First-principles data

Compound & Space group & Theory & Remark & ΔH_mix relative to Ba2AlBiO6 (Fm-3m) and Pb2AlBiO6 (Fm-3m) [meV per atom] \\
\hline
cubic BaPbAlBiO6 & F-43m, cubic & LDA & doubtful: it includes the strain energy of another functional's geometry & -0.608 \\